Computed values

| Crystal | System | Functional | Remark | Stable charge state across the InP band gap [e] |
|---|---|---|---|---|
| H_i near Al2O3/In-terminated InP(001) | 0.7 Å into the amorphous Al2O3 from interface 2, the lower cation-terminated (001) face of InP against Al2O3, bonded to 1 O at charge +1, bonded to 1 In at charge -1 | r²SCAN | one site in one model; shallow levels aren't counted; includes a wider rearrangement of the stack; its depth differs with its charge | 1 |